First-principles data

With r2SCAN+rVV10, we obtain for amorphous Ag15Sn10Te75 (remark: a learned potential made the glass) a volumetric mass density of 6.447 g/cm³, a modulus of elasticity of 28.8 GPa, a mean number of nearest neighbours of 3.34, an average distance between bonded atoms of 2.897 Å and an E<sub>form</sub> of 0.0182 eV per atom.
With r2SCAN+rVV10, we obtain for amorphous Si61Zn39 oxide (remark: a learned potential made the glass) a volumetric mass density of 3.183 g/cm³, a modulus of elasticity of 64.0 GPa, an average cation coordination number of 4.02, an average distance between bonded atoms of 1.762 Å and an E<sub>form</sub> of -2.52 eV per atom.
With r2SCAN+rVV10, we obtain for amorphous Al-Y-Si-O (cation ratio Al:Y:Si = 45:30:25) (remark: a learned potential made the glass) a volumetric mass density of 3.626 g/cm³, a modulus of elasticity of 107 GPa, an average cation coordination number of 4.89, an average distance between bonded atoms of 1.971 Å and an E<sub>form</sub> of -3.36 eV per atom.
Calculations on amorphous Fe50Ni25P25 with r2SCAN (remark: a learned potential made the glass) yield a volumetric mass density of 7.240 g/cm³, a mean number of nearest neighbours of 11.8, an average distance between bonded atoms of 2.527 Å and an E<sub>form</sub> of -0.206 eV per atom.